First-principles data

Q: What does r2SCAN+U give for Mn$_2$Fe(PO$_4$)$_3$ (space group C2/c, #15) (300 K)?
A: The heat capacity weighted anharmonic linewidth percent of frequency is 4.3.